Computed values

[DFT (r2SCAN)] B2 MgHg: mass density = 9.09 g/cm3, energy relative to competing phases = -28 meV/atom, atomisation energy per atom = 1.31 eV per atom, N(EF) = 0.31 per eV per atom
[DFT (r2SCAN)] NbFe3Ni12 in P4/mmm: enthalpy of formation = -0.14 eV per atom
[DFT (r2SCAN)] γ-Ca2GeO4: mass density = 3.56 g/cm3, energy relative to competing phases = -34 meV/atom, atomisation energy per atom = 5.55 eV per atom; vs observed: density = 3.53 g/cm³ (γ, olivine type)
[DFT-PBEsol] Heusler Au2HfIn: mass density = 15.22 g/cm3, energy relative to competing phases = 45 meV/atom, N(EF) = 0.29 per eV per atom